Simulation summary

DFT-PBEsol gives the band of the antisymmetric Ge-H stretch of GeH3 bonded to Ge (2 modes per cell) at the reacting site after the step GeH4(g) → GeH3* + H* (at neighbouring atoms of two dimers in one row (bare Si and bare Ge)) on clean Si(001)-2×1 (2.4 nm² cell) (remark: the product may have lower forms) a mean length of the bonds involved in the stretch of 1.534 Å.
DFT-PBEsol gives the band of the antisymmetric C-H stretch of CH2 bonded to two C (one mode per cell) at the reacting site after the step O-H* + Ru(EtCp)(dmpd) → O-Ru(EtCp)* + Hdmpd (dmpd = 2,4-dimethylpentadienyl) on SiO2(101) (α-cristobalite, 4.9 single silanols/nm²) (1.6 nm² cell) (remark: the product may have lower forms) a mean length of the bonds involved in the stretch of 1.107 Å.